First-principles data

ordered Mg0.5Zn0.5O (R3m, rhombohedral) (ε_biax = -3% in the (0001) plane) was studied in PET-MAD-S 1.6+D3(BJ) (machine-learned potential), where its volume equals 11.2 Å³/atom.